## a-HfO₂ with OH coverage of 6.7 nm⁻², surface O atom (bonded to Hf, and to Zr of the adsorbate; accepting an H bond from O; 1.3 Å below the adsorbate-free surface's top heavy atom) beside intact adsorbed ZrCl4, coverage 0.84 per nm²
r2SCAN+rVV10 results
remark: one small patch, and a learned potential made the glass; a bond of the surface opens
O–Hf bond length: 2.08 Å
O–Zr bond length to the adsorbate: 1.94 Å
H···acceptor distance of the hydrogen bond accepted from O: 1.80 Å

## silanol-terminated SiO₂ (α-cristobalite, (101) face) with 4.9 single ≡Si–OH sites per nm², O atom (in C6H20HfN3O3Zr; bonded to Hf and Zr) of the adsorbed product of the step Hf-O-H* + Zr(NMe2)4 → Hf-O-Zr(NMe2)3* + HNMe2 (earlier: HfCl4 binds at O-H and loses Cl as HCl, then H2O replaces the grafted group's Cl with OH, releasing HCl (three times)), coverage 0.61 per nm²
r2SCAN+rVV10 results
remark: the product may have lower forms
O–Hf bond length: 1.92 Å
O–Zr bond length: 2.02 Å
vertical position with respect to the top non-H surface atom prior to adsorption: 1.9 Å